Crystal; Space group; System; Theory; Remark; Result
Pd8Ge3Si; Pmm2; -; DFT-r2SCAN; -; density of electronic states g(E) within roughly 0.4 eV on either side of the Fermi level 0.431 states/eV per atom
Co3Ni2Si10; R-3m; -1.5% biaxial strain in the (11-20) plane; DFT (LDA); -; "density of electronic states g(E) within roughly 0.4 eV on either side of the Fermi level 0.203 states/eV per atom; energy relative to the unstrained structure 6.547 meV/atom; mean biaxial stress (tension positive) -5.731 GPa"
Cd5Ag5Sr2; P-6m2; -; DFT-PBE; doubtful; density of electronic states g(E) within roughly 0.4 eV on either side of the Fermi level 0.485 states/eV per atom
Ta5AlC6; P-3m1; -; DFT-PBE; -; density of electronic states g(E) within roughly 0.4 eV on either side of the Fermi level 0.275 states/eV per atom
Cu3Au-type Pt3Zn; -; -; AM05; -; density of electronic states g(E) within roughly 0.4 eV on either side of the Fermi level 0.803 states/eV per atom
Ce (cerium metal); Cmcm; -; SCAN; -; density of electronic states g(E) within roughly 0.4 eV on either side of the Fermi level 2.402 states/eV per atom
murashkoite (iron monophosphide); -; -; DFT-r2SCAN; doubtful: the average over energy may be far from the value at the Fermi level itself, and can even change the other way; density of electronic states g(E) within roughly 0.4 eV on either side of the Fermi level 0.168 states/eV per atom
Bi (bismuth); C2/m; -; r2SCAN+D3(BJ); -; density of electronic states g(E) within roughly 0.4 eV on either side of the Fermi level 0.512 states/eV per atom